Calculated properties

r2SCAN ΔSCF run on amorphous In-Ga-Zn-O (In:Ga:Zn = 10:1:1), In atom (neighbours O at 2.07, 2.09, 2.13, 2.16 and 2.17 Å; nearest metal Zn at 3.21 Å; 2.67 Å from the defect) at interstitial H (charge +1; as a hydroxyl; nearest metals In at 2.7 Å, In at 2.7 Å, In at 2.9 Å, Zn at 3.1 Å and In at 3.1 Å) (remark: not checked against measurements; a learned potential made the glass; without the cell's charged background, about 0.2 eV higher per unit of positive charge) finished: core-level In 3d binding-energy shift (relative to its element's mean in the defect-free film) = 0.07 eV
PBEsol ΔSCF on HSE06 geometries run on a-SiO2/a-InGaZnO4 stack, In atom (bonded to 4 O at 2.12 to 2.16 Å and 1 S at 2.48 Å; bonded to the added S; 0.8 Å into the amorphous InGaZnO4 from the interface) at an O vacancy with added S (charge 0; 1.5 Å into the amorphous InGaZnO4 from the interface) in a stack (remark: atoms' shifts narrowly missed their lab check; one small model of the interface) finished: core-level In 3d binding-energy shift (relative to the same atom without the defect) = 0.08 eV, initial-state part of the In 3d shift (relative to the same atom without the defect) = 0.23 eV, final-state (screening) part of the In 3d shift (relative to the same atom without the defect) = -0.15 eV
LAK ΔSCF on r2SCAN geometries run on glassy In2O3, metal with a share of the trapped electrons at an O vacancy (charge 0) (remark: not checked against measurements; a learned potential made the glass; most sites may ionize in a larger cell; some sites aren't minima in HSE06; some sites include a lasting rearrangement of the glass) finished: core-level In 3d binding-energy shift (relative to its element's mean in the defect-free film, mean over the 11 sites where it's bonded to 5 O) = -0.30 eV
PBEsol ΔSCF on r2SCAN geometries run on wurtzite ZnO in P63mc, In on Zn's site next to Na on Zn's site, charge 0, atom: In with 4 O at 2.02 to 2.09 Å, part of the defect (remark: such values missed their lab check, which had only other elements) finished: core-level In 3d binding-energy shift (relative to In on Zn's site at charge +1) = -0.48 eV